Within r2SCAN+rVV10, protactinium pentachloride (PaCl$_5$) in C2/c is found to have an electron DOS effective mass of 20 m_0, a 300 K effective density of conduction-band states N$_C$ of 2.3e+21 per cm³, an energy difference between the first and second conduction bands of 0.00 eV, a valence-band hole effective mass of 4.6 m_0, a DOS effective mass m*$_{DOS}$ (holes) of 9.5 m_0 and an effective density of states at the valence band edge at 300 K of 7.4e+20 per cm³.

Within r²SCAN, InO$_3$Sc in Pnma is found to have an electron DOS effective mass of 0.44 m_0, a 300 K effective density of conduction-band states N$_C$ of 7.4e+18 per cm³, an energy difference between the first and second conduction bands of 1.10 eV, a valence-band hole effective mass of 1.8 m_0, a DOS effective mass m*$_{DOS}$ (holes) of 2.1 m_0 and an effective density of states at the valence band edge at 300 K of 7.6e+19 per cm³.

Within r²SCAN, F$_6$K$_2$O$_4$SSb$_2$ in P2$_1$/c is found to have an electron DOS effective mass of 5.1 m_0, a 300 K effective density of conduction-band states N$_C$ of 2.9e+20 per cm³, an energy difference between the first and second conduction bands of 0.00 eV, a valence-band hole effective mass of 4.5 m_0, a DOS effective mass m*$_{DOS}$ (holes) of 6.4 m_0 and an effective density of states at the valence band edge at 300 K of 4e+20 per cm³.

Ag$_3$F$_8$Ta in C2/c was studied in r²SCAN, where its electron DOS effective mass equals 0.59 m_0, its 300 K effective density of conduction-band states N$_C$ equals 1.1e+19 per cm³, its energy difference between the first and second conduction bands equals 0.79 eV, its valence-band hole effective mass equals 11 m_0, its DOS effective mass m*$_{DOS}$ (holes) equals 10 m_0 and its effective density of states at the valence band edge at 300 K equals 8.4e+20 per cm³.

C16H14F2N2O2 in P-1 was studied in r2SCAN+rVV10, where its electron DOS effective mass equals 7.1 m_0, its 300 K effective density of conduction-band states N$_C$ equals 4.8e+20 per cm³, its energy difference between the first and second conduction bands equals 0.07 eV, its valence-band hole effective mass equals 9.0 m_0, its DOS effective mass m*$_{DOS}$ (holes) equals 5.6 m_0 and its effective density of states at the valence band edge at 300 K equals 3.3e+20 per cm³.

Within r2SCAN+rVV10, BaTeSe3 in P21/m is found to have an electron DOS effective mass of 0.43 m_0, a 300 K effective density of conduction-band states N$_C$ of 7e+18 per cm³, an energy difference between the first and second conduction bands of 0.40 eV, a valence-band hole effective mass of 0.67 m_0, a DOS effective mass m*$_{DOS}$ (holes) of 1.3 m_0 and an effective density of states at the valence band edge at 300 K of 3.9e+19 per cm³.

AsCl$_{12}$InRb$_4$ in P4/mmm was studied in r2SCAN+rVV10, where its electron DOS effective mass equals 0.96 m_0, its 300 K effective density of conduction-band states N$_C$ equals 2.4e+19 per cm³, its energy difference between the first and second conduction bands equals 3.64 eV, its valence-band hole effective mass equals 2.0 m_0, its DOS effective mass m*$_{DOS}$ (holes) equals 3.2 m_0 and its effective density of states at the valence band edge at 300 K equals 1.5e+20 per cm³.

BaIn2O4 in P21/c was studied in r²SCAN, where its electron DOS effective mass equals 0.29 m_0, its 300 K effective density of conduction-band states N$_C$ equals 3.9e+18 per cm³, its energy difference between the first and second conduction bands equals 1.14 eV, its valence-band hole effective mass equals 2.1 m_0, its DOS effective mass m*$_{DOS}$ (holes) equals 5.4 m_0 and its effective density of states at the valence band edge at 300 K equals 3.2e+20 per cm³.